DFT-r2SCAN run on Sr2Y2CuAgSeSTe4 (Amm2), 1 + 1 superlattice finished: average nearest-neighbor distance around Ag (CN = 4) = 2.677 Å